DFT results

Crystal; Space group; Case; Functional; Computed widest band gap in the vicinity of the Fermi level [eV]; Computed E_gap (HOMO-LUMO) [eV]; measured
chalcopyrite CdGeP2; I-42d; substitutional magnesium on the germanium site, on 1 of 8 sublattice sites; r2SCAN; 1.238; 0.000; undoped CdGeP2 (chalcopyrite, I-42d): band gap 1.72 eV